{"compound": "Si dangling bond (backed by three O) with Sb in place of the Si near the interface of SiO2 on Si(001)", "system": "depth in a-SiO2 = 3.1 Å, relative to interface 1", "method": "HISS", "remark": "one site in one model; not checked against measurements", "passivation reaction energy (negative if exothermic) exchanging atoms with rhombohedral Sb and Si (Fermi level at mid-gap of Si) [eV]": 1.50}
{"compound": "CH3CH(CH3)OH on Ru(0001) with preadsorbed ethylbenzene (1.3 molecules/nm²)", "system": "1.59 nm² cell, PhEt: ethylbenzene", "method": "optB88-vdW//rev-vdW-DF2", "remark": "the same calculation in rev-vdW-DF2 missed its lab check on clean surfaces", "adsorption energy (negative if bound) [eV]": -0.89}
{"compound": "formation of ring-opened SiSiSi* from cyclo[SiSiSi]* on rhodium (111)", "method": "r2SCAN+rVV10//rev-vdW-DF2", "remark": "not checked against measurements; an adsorbate's atoms are at most weakly bonded to each other; the slab's lower magnetic state isn't used", "reaction energy (each species adsorbed separately) [eV]": 0.09}
{"compound": "gaseous InMe2(dmp)", "system": "name: (3-dimethylaminopropyl)dimethylindium (DADI)", "method": "binary-encounter-Bethe (BEB) theory on Hartree-Fock orbitals with an ωB97M-V threshold", "remark": "not checked against measurements", "total electron-impact ionization cross section at 10 eV [Å²]": 0.561, "total electron-impact ionization cross section at 12 eV [Å²]": 1.44, "total electron-impact ionization cross section at 15 eV [Å²]": 3.55, "total electron-impact ionization cross section at 20 eV [Å²]": 8.88, "total electron-impact ionization cross section at 30 eV [Å²]": 16.8, "total electron-impact ionization cross section at 50 eV [Å²]": 23.8}
{"compound": "the reaction CH3CHCH* → CH2CHCH* + H* on Ni/Si-terminated NiSi(111)", "method": "rev-vdW-DF2", "remark": "not checked against measurements", "reaction energy (each species adsorbed separately) [eV]": 0.13}
{"compound": "the gas-phase dissociative ionization e⁻ + SiPhCl3 → SiPhCl2 + Cl⁺ + 2 e⁻", "method": "B2GP-PLYP-D3(BJ)//ωB97X-D3(BJ)", "remark": "not checked against measurements", "thermochemical threshold energy at 0 K [eV]": 17.57}
{"compound": "amorphous In-Ga-Zn-O (In:Ga:Zn = 3:2:1)", "system": "O atom (bonded to 2 In and 1 Ga at 1.82 to 2.22 Å), sample 2, generated by quenching, no defect introduced", "method": "HSE06 on r2SCAN geometries", "remark": "such values missed their lab check; a learned potential made the glass", "quadrupole coupling C_Q of ¹⁷O [MHz]": 4.83}
{"compound": "CH3CO adsorbed on Ir(211)", "method": "rev-vdW-DF2", "shortest bond from adsorbate C to surface Ir [Å]": 1.96, "shortest bond from adsorbate O to surface Ir [Å]": 2.10, "C-H bond length within the adsorbate [Å]": 1.10, "C-C bond length within the adsorbate [Å]": 1.50, "C-O bond length within the adsorbate [Å]": 1.28}
{"compound": "the gas-phase addition VOCl3 + BH3 → VH(BH2O)Cl3", "method": "transition-state theory with Eckart tunneling on PW6B95-D3(BJ)//ωB97X-D3(BJ)", "remark": "not checked against measurements; one step's saddle wasn't found in DFT; overstated, as the saddle lies below the reactants; may be far slower at low pressure", "log10 of the rate constant in cm³ molecule⁻¹ s⁻¹ (100 °C, high-pressure limit)": -12.2, "log10 of the rate constant in cm³ molecule⁻¹ s⁻¹ (200 °C, high-pressure limit)": -12.4, "log10 of the rate constant in cm³ molecule⁻¹ s⁻¹ (300 °C, high-pressure limit)": -12.5, "log10 of the rate constant in cm³ molecule⁻¹ s⁻¹ (400 °C, high-pressure limit)": -12.6}
{"compound": "formation of MoO(NH2NH)(OH)Cl2 from MoO2Cl2 and N2H4 via gas-phase addition", "method": "transition-state theory with Eckart tunneling on ωB97M-V//ωB97X-D3(BJ)", "remark": "not checked against measurements; may be far slower at low pressure", "log10 of the reaction probability per collision (100 °C, high-pressure limit)": -14.4, "log10 of the reaction probability per collision (200 °C, high-pressure limit)": -12.7, "log10 of the reaction probability per collision (300 °C, high-pressure limit)": -11.6, "log10 of the reaction probability per collision (400 °C, high-pressure limit)": -10.7}
{"compound": "clean (111) surface of bixbyite In2O3", "system": "reaction InCl3* + PEt3(g) → InCl3(PEt3)* at a top In atom (originally bonded to 5 O), cell area 1.78 nm²", "method": "ωB97M-V//r2SCAN+rVV10", "remark": "not checked against measurements; a state may be metastable; the last uptake includes an O atom's return to its site", "reaction energy of the ligand's uptake [eV]": -1.29}
{"compound": "Ta", "space_group": "Im-3m", "system": "antimony at a substitutional site", "method": "r2SCAN", "remark": "the same calculation in PBEsol missed its lab check", "relaxation volume [Å³]": 2.7, "slope of the formation energy with tensile biaxial strain in the (110) plane [meV/%]": -32, "slope of the formation energy with tensile strain under uniaxial stress along [100] [meV/%]": -8}